Simulation summary

Formula  Space group  Method  Remark  Energy of mixing ΔE_mix (reference states: Ge3Sb2Se3Te3 and Ge3Sb2S3Te3, both in space group Cm) [meV/atom]
Ge3Sb2Se2STe3  Cm  GGA-PBEsol  doubtful: the cell and its end members may not have kept one structure  7.015